First-principles data

r²SCAN on HSE06 geometries predicts that a zinc dopant on an indium site (Zn(In)) in bixbyite indium(III) oxide (charge 0, spin 1/2, on the In site with 6 O at a mean 2.19 Å, about C2 symmetry, nucleus: In with 6 O at 2.17 to 2.22 Å, 2.22 Å from the atom with the most spin, mean of 2 alike) (remark: a lower, rearranged state exists) has a NQCC of ¹¹⁵In of 142 MHz and a net unpaired spin inside the atomic Voronoi polyhedron of -0.003 electrons.